First-principles data

With r2SCAN, we obtain for In2Pd4Sr (I4/mcm, tetragonal) a volume of 20.2 A^3/atom.